Calculated properties

## trigonal thallium manganese aluminum fluoride TlMnAlF6 (P312, #149), neutral aluminum interstitial (Al_i), 27-atom simulation cell
vdW-DF2 results
total spin magnetic moment of the cell: 14 Bohr magnetons
maximum site-projected spin moment: 4.402 Bohr magnetons

## rhombohedral potassium strontium indium bromide KSr2InBr6 (R3, #146), substitutional tellurium impurity at the bromine site (Te_Br) (site 1 of 2), 1/18 substitution
PBEsol results
total spin magnetic moment of the cell: 1 Bohr magnetons
maximum site-projected spin moment: 0.274 Bohr magnetons

## orthorhombic perovskite yttrium orthoscandate, substitutional niobium impurity at the yttrium site (Nb_Y), 12.5% Nb doping
optB88-vdW results
total spin magnetic moment of the cell: 1.998 Bohr magnetons
maximum site-projected spin moment: 1.493 Bohr magnetons

## tetragonal CoPd9Cu2 intermetallic (P4/mmm, #123), neutral hydrogen interstitial defect (H_i), 48-atom simulation cell
r2SCAN results
remark: not the ground state; doubtful
total spin magnetic moment of the cell: 15.96 Bohr magnetons

## cubic sodium niobium selenide Na3NbSe4 (I-43m, #217), neutral vacancy on the selenium sublattice (V_Se), 32-atom simulation cell
r2SCAN results
remark: doubtful: the run may have ended in a false, metastable or unconverged electronic or spin state
total spin magnetic moment of the cell: 2 Bohr magnetons
maximum site-projected spin moment: 1.063 Bohr magnetons

## zinc-blende GaN (F-43m), Cr substituting for Ga, 6.25% Cr
mBEEF results
total spin magnetic moment of the cell: 2.926 Bohr magnetons
maximum site-projected spin moment: 2.790 Bohr magnetons

## Na2SO3 (P-3), neutral Na vacancy (site 3 of 3), 36-atom cell
r2SCAN results
total spin magnetic moment of the cell: 1 Bohr magnetons
maximum site-projected spin moment: 0.139 Bohr magnetons

## GaAl6P3As4 (Imm2), neutral Ga-on-As antisite (site 4 of 4), 28-atom cell
r2SCAN results
remark: doubtful: the moment doesn't fit the electron count, so bands are partly filled on this k-mesh
total spin magnetic moment of the cell: 1 Bohr magnetons
maximum site-projected spin moment: 0.190 Bohr magnetons

## monoclinic W3MoS5Te3 (Cm, #8), neutral tungsten antisite on the tellurium site (W_Te) (site 3 of 3), 24-atom simulation cell
PBEsol results
remark: doubtful
total spin magnetic moment of the cell: 0.428 Bohr magnetons
maximum site-projected spin moment: 0.270 Bohr magnetons

## monoclinic potassium manganese sulfide K2Mn3S4 (P2/c, #13), neutral vacancy on the sulfur sublattice (V_S) (site 2 of 2), 36-atom simulation cell
PBEsol results
remark: not the ground state
total spin magnetic moment of the cell: 58 Bohr magnetons
maximum site-projected spin moment: 4.196 Bohr magnetons

## monoclinic scandium copper gallium oxide ScCu4Ga3O8 (P2/m, #10), substitutional cadmium impurity at the gallium site (Cd_Ga) (site 3 of 3), 1/6 substitution
AM05 results
total spin magnetic moment of the cell: 1 Bohr magnetons
maximum site-projected spin moment: 0.093 Bohr magnetons

## cubic calcium palladium titanium oxide CaPd3Ti4O12 (Im-3, #204), substitutional vanadium impurity at the titanium site, 1/8 substitution
r2SCAN results
total spin magnetic moment of the cell: 1 Bohr magnetons
maximum site-projected spin moment: 0.954 Bohr magnetons

## monoclinic zirconium(IV) oxide (C2/m, #12), neutral vacancy on the zirconium sublattice (V_Zr) (site 2 of 2), 36-atom simulation cell
r²SCAN+D3(BJ) results
total spin magnetic moment of the cell: 4 Bohr magnetons
maximum site-projected spin moment: 0.805 Bohr magnetons

## KHS (Cmcm), P substituting for S, 1 in 8
PBEsol results
total spin magnetic moment of the cell: 1 Bohr magnetons
maximum site-projected spin moment: 0.285 Bohr magnetons

## RbCrSnSe4 (Pm), neutral Se vacancy (site 2 of 4), 28-atom cell
HISS results
total spin magnetic moment of the cell: 12 Bohr magnetons
maximum site-projected spin moment: 3.259 Bohr magnetons

## ilmenite nickel titanium trioxide, substitutional scandium impurity at the titanium site (Sc_Ti), 1/8 substitution
MS1 results
remark: not the ground state
total spin magnetic moment of the cell: 15 Bohr magnetons
maximum site-projected spin moment: 1.656 Bohr magnetons